Computed values

Crystal; Space group; System; Method; Remark; Result
θ-aluminum(III) oxide; -; complex formed by a Hf-for-Al substitution and a Ga-for-Al substitution (Hf_Al–Ga_Al), charge state 0, total spin 1/2, Al sites with CN = 4 (avg. Al–O 1.77 Å) and CN = 6 (avg. 1.93 Å), point group ≈ C1; r²SCAN on HSE06 geometries; this charge is never the stable one; "spin population summed over all Al atoms 0.11 electrons; spin population summed over all Ga atoms 0.17 electrons; spin population summed over all Hf atoms 0.32 electrons; spin population summed over all O atoms 0.41 electrons"
wurtzite AlN; P63mc; S on N's site next to Zr on Al's site, charge +1, spin 1/2, about Cs symmetry; DD-PBE0 on HSE06 geometries; -; "spin population summed over all Al atoms 0.17 electrons; spin population summed over all N atoms 0.18 electrons; spin population summed over all S atoms 0.07 electrons; spin population summed over all Zr atoms 0.58 electrons"